Simulation summary

orthorhombic LaAs3O9 (C222_1, orthorhombic), same cell size and shape as LaP3O9 | PBE0@PBE | calculated direct band gap: 5.847 eV